Calculated properties

HSE06 on r2SCAN geometries gives a Zn atom (bonded to 4 O; 3.29 Å from the defect) at an O vacancy holding two H (charge +2; as one H on metal and a hydroxyl; the missing O was bonded to 2 In, 1 Ga and 1 Zn; nearest metals Ga at 1.9 Å, Zn at 2.1 Å, In at 2.3 Å, In at 2.5 Å and Zn at 3.3 Å) in a-InGaZnO<sub>4</sub> model prepared by cooling at 3 K/ps (remark: such values missed their lab check; a learned potential made the glass) a quadrupole coupling C_Q of ⁶⁷Zn of 19.3 MHz.